ScGe2SbTe5 (P3m1), -2.4% biaxial strain in the (0001) plane | rVV10 | electron effective mass m*: 0.95 m_e
rhombohedral Mg3ZnSn2O8 (No. 166), +1.6% uniaxial strain along [0001] | DFT-PBEsol | electron effective mass m*: 0.24 m_e
monoclinic Ge5Si7 (No. 8) | DFT-PBEsol (remark: doubtful) | electron effective mass m*: 0.26 m_e
Ge4S2SeTe (Pm), +2% biaxial strain in the (001) plane | GLLB-SC | electron effective mass m*: 0.21 m_e
monoclinic Zn2SnGeN4 (No. 7), -1% biaxial strain in the (010) plane | DFT-PBE | electron effective mass m*: 0.10 m_e
tetragonal tin(IV) fluoride (No. 139), -1.6% biaxial strain in the (001) plane | rev-vdW-DF2 | electron effective mass m*: 0.57 m_e
tetragonal MgGeO2 (No. 129) | vdW-DF-cx | electron effective mass m*: 0.45 m_e
orthorhombic lithium tetrafluoroborate (No. 63) | DFT-PBE | electron effective mass m*: 0.71 m_e
trigonal Cu2ScGaO4 (No. 164) | DFT-r2SCAN | electron effective mass m*: 0.50 m_e
InAl4BN6 (P3m1) | DFT-PBEsol | electron effective mass m*: 0.53 m_e
cubic calcium zirconate (No. 221) | LDA (VWN) | electron effective mass m*: 0.51 m_e
Na4H3F (Pm-3m), +0.5% uniaxial strain along [110] | rev-vdW-DF2 | electron effective mass m*: 0.42 m_e